Calculated properties

tetragonal InPS4(100) with a fcc Ag(100) overlayer was studied in r2SCAN+rVV10 (remark: this method failed a lab check: work of separation), where its work of separation equals 0.958 J/m². Within r2SCAN+rVV10, fcc Al(100) with a tetragonal TiH2(101) overlayer, lattice match 3 is found to have a work of separation of 1.92 J/m², a shortest distance across of 1.88 Å and a contact potential of -0.306 eV. the tetragonal InGaSb2(100) [zincblende (110)]/cubic Si(110) heterojunction was studied in r2SCAN+rVV10 with HSE06 band edges, where its valence offset (film less substrate) equals 0.364 eV and its conduction offset (film less substrate) equals -0.639 eV. cubic Lu2O3(110) with a sillenite Bi12GeO20(110) overlayer was studied in r2SCAN+rVV10, where its work of separation equals 1.37 J/m², its shortest distance across equals 2.15 Å and its interface dipole equals 0.833 eV. monoclinic Ga2O3(100) with a trigonal MgI2(0001) overlayer was studied in r2SCAN+rVV10, where its work of separation equals 0.255 J/m², its shortest distance across equals 3.47 Å and its interface dipole equals -0.259 eV. Within r2SCAN+rVV10 with HSE06 band edges, Fm-3m ScAs(100) on Fm-3m BaO(100), fit 2 (remark: this method failed a lab check: a barrier's change between two metals on one substrate) is found to have an electron barrier of 1.38 eV and a hole barrier of 1.85 eV. Within r2SCAN+rVV10 with HSE06 band edges, Pm-3m ErMg(100) on R-3m LaCuO2(01-12) (remark: this method failed a lab check: a barrier's change between two metals on one substrate; 4f levels left out) is found to have an electron barrier of 0.512 eV and a hole barrier of 3.30 eV. Within DFT (r2SCAN), La4CoSn (space group F-43m) (remark: the magnetic order is undecided) is found to have a largest atomic moment of 0.75 μB, a magnetisation of 0.02 T, a size of the spin polarisation at Fermi level of 2 % and a lead of parallel spins over the best other order of -2 meV per magnetic atom.